First-principles data

At the r2SCAN+rVV10 level, Cs4SnSeCl4 (space group #11) shows a volume of 38.7 A^3/atom.